Calculated properties

PET-OMat-S (machine-learned potential) predicts that Cu2Co2AlTa (space group Imm2) has an enthalpy of formation of -0.10 eV atom⁻¹.
TM predicts that Ta replacing Hf in NiZrHf2 (space group P4/mmm) (1/16 substitution) has an electronic density of states near the Fermi level (within about 0.4 eV) of 0.979 states/eV per atom.
SCAN+rVV10 predicts that a neutral Cu interstitial in Bi3SbSTe5 (space group Cm) (30-atom cell) has a calculated widest gap in the density of states around E_F of 0.270 eV and a calculated HOMO-LUMO energy gap ΔE_HL of 0.000 eV.
vdW-DF-cx predicts that Ru6Ti2C (space group Fm-3m) (remark: doubtful: it includes the strain energy of another functional's geometry) has an enthalpy of formation of -0.27 eV atom⁻¹.
HSE06 gives S substituting for Se (site 2 of 2) in Y6Ge2SbSe3 (space group P-1) (1 in 12) an electronic density of states near the Fermi level (within about 0.4 eV) of 0.187 states/eV per atom.
HSE06 gives the IrCdRbCl6(11-20) surface (space group P312) (6.5-Å-thick slab) a calculated band gap of 2.41 eV.
r2SCAN gives a neutral Pt-on-Mn antisite in Pt2MnTa (space group P4/mmm) (supercell size: 32 atoms) an average outward displacement of the defect's nearest neighbors of 0.027 angstrom and a largest displacement of a host atom of 0.030 angstrom.
r2SCAN predicts that Ga replacing In (site 1 of 2) in ordered In0.75Al0.25As (space group Amm2) (1/12 substitution) has a unit-cell parameter a of 4.224 angstrom, a b-axis lattice constant of 8.446 angstrom, a cell length c of 11.93 angstrom, a ⟨d⟩ from the doped site to its 4 NNs of 2.486 angstrom and a ΔV_atom/V_atom of -1.360 %.
PBEsol gives Pb2HgBr4 (space group C2/m) an average electron effective mass of 0.20 m_e.
DD-r2SCANH gives S substituting for O (4-fold site) in KAgCO3 (space group Ibca) (1 in 12) a calculated widest gap in the density of states around E_F of 5.323 eV and a calculated HOMO-LUMO energy gap ΔE_HL of 5.323 eV.
HSE06 gives BiInRb2I6 (space group Fm-3m) a ρ of 4.186 g/cm³, a mean nearest-neighbor separation of 3.360 angstrom, a unit-cell parameter a of 12.59 angstrom and an avg. distance from Rb to its 12 NNs of 4.450 angstrom.
r2SCAN gives a neutral F monovacancy (site 1 of 3) in a sheet of In3SeF7 (supercell size: 33 atoms) (remark: doubtful: the moment doesn't fit the electron count, so bands are partly filled on this k-mesh) a net spin magnetisation per cell of 0.500 μB and a largest atomic spin magnetic moment of 0.029 μB.